Computed values

DFT (PBEsol) run on PdNiSn (space group P2₁/m) finished: formation energy per atom = -0.38 eV atom⁻¹
DFT-LDA run on LaYGa2Al2 (space group P-3m1), (11-20) surface, 8.6 Å film finished: electronic DOS in a window of about ±0.2 eV centered on the Fermi energy = 0.604 states/eV per atom
r2SCAN+D4 run on ytterbium oxybromide (YbOBr) (space group P4/nmm), nanosheet, 3 layers finished: work function Φ = 7.12 eV
HSE06 hybrid DFT run on Cu₂ZnTiS₄ (space group Pmn2₁) finished: median of the energy distribution of optical transitions = 5.145 eV
WC run on Zr₄NO(110) (space group I4₁md), 5.4 Å film finished: electronic DOS in a window of about ±0.2 eV centered on the Fermi energy = 1.313 states/eV per atom
HSE03 run on PdNi4 (space group I4/m), (110) surface, 12.0 Å film finished: calculated bandgap = 0.00 eV
DFT (PBEsol) run on Hf₂WCr₃ (space group R3̄m), neutral missing Cr atom (VCr), 24-atom cell finished: electronic DOS in a window of about ±0.4 eV centered on the Fermi energy = 0.925 states/eV per atom
HSE06 hybrid DFT run on Y₃ScO₆ (space group R3̄), Al incorporated on the Sc sublattice (AlSc) (site 1 of 2), 1 in 4 finished: ΔE_sub = 1.65 eV
DFT (PBEsol) run on 6H-barium titanate, Sc incorporated on the Ba sublattice (ScBa) (site 1 of 2), 1 in 6 (remark: doubtful: the result may have an error that comes from the set-up or the analysis) finished: ⟨d_NN⟩ (dopant site, 12-fold coordination) = 2.733 Å
MN12-SX run on NbOBrI2 (space group C2/m) (remark: doubtful: the run may have ended in a false, metastable or unconverged electronic or spin state) finished: calculated maximum gap around the Fermi energy = 1.405 eV, calculated gap between the highest occupied and lowest unoccupied levels = 1.405 eV
PBEsol+SOC run on B1 uranium antimonide(001), 9.1 Å film finished: work function Φ = 3.71 eV
DFT (PBEsol) run on SrCuIn₃(100) (space group I4mm), 4.5 Å film finished: surface energy = 0.82 J/m²
r2SCAN meta-GGA run on Ba₃Sr₃Mg₂ (space group Immm) finished: electronic DOS in a window of about ±0.2 eV centered on the Fermi energy = 1.088 states/eV per atom
DFT (PBEsol) run on HgZn₄S₄Se (space group R3m), Ga incorporated on the Hg sublattice (GaHg), 1 in 4 (remark: doubtful: the moment doesn't fit the electron count, so bands are partly filled on this k-mesh) finished: total magnetic moment per cell = 0.754 μ_B, maximum local spin moment = 0.117 μ_B
HSE06 hybrid DFT run on TiRu6Si5 (space group Cmmm), (010) surface, 18.7 Å film finished: electronic DOS in a window of about ±0.2 eV centered on the Fermi energy = 0.204 states/eV per atom
AM05 run on Ruddlesden-Popper barium orthostannate finished: calculated maximum gap around the Fermi energy = 2.619 eV, calculated gap between the highest occupied and lowest unoccupied levels = 2.619 eV
DFT (PBEsol) run on NbPd₅Ag₂ (space group Fmmm) finished: electronic DOS in a window of about ±0.4 eV centered on the Fermi energy = 0.488 states/eV per atom
HSE06 hybrid DFT run on AuZn₅(010) (space group P2₁/m), 4.0 Å film finished: electronic DOS in a window of about ±0.2 eV centered on the Fermi energy = 0.378 states/eV per atom
r2SCAN meta-GGA run on chalcopyrite CuInSe2 (space group I-42d), Sb substituting for Se, 1 in 16 finished: ΔE_sub = 1.49 eV
PET-MAD-S 1.6 (machine-learned potential) run on Ba₆Sr₂Mg (space group Cm) finished: bulk modulus B = 9 GPa
HSE06 hybrid DFT run on chalcopyrite-type CuPN₂, W incorporated on the Cu sublattice (WCu), 1 in 8 (remark: doubtful) finished: calculated maximum gap around the Fermi energy = 0.859 eV, total magnetic moment per cell = 1 μ_B, maximum local spin moment = 0.751 μ_B
r2SCAN meta-GGA run on SrCoSi (space group P4/nmm) finished: a = 3.892 Å, lattice parameter c = 9.063 Å, D_calc = 4.224 g/cm^3, average nearest-neighbor distance = 2.556 Å, shortest interatomic distance d_min = 2.244 Å
HSE06 hybrid DFT run on Ca₂MgO₃ (space group Immm), S incorporated on the O sublattice (SO) (site 2 of 2), 1 in 15 finished: a = 3.286 Å, b-axis length = 4.817 Å, lattice parameter c = 9.895 Å, ⟨d_NN⟩ (dopant site, 6-fold coordination) = 2.561 Å, relative variation of the volume per atom = 5.671 %
r2SCAN meta-GGA run on Be₂Mg₅ZnS₈ (space group C2) finished: conduction-band effective mass = 0.44 m0